## ZnNi₁₂O₆(OH)₁₀F₄ (space group Cm, monoclinic)
r²SCAN+U results
ΔHf: -1.36 eV atom⁻¹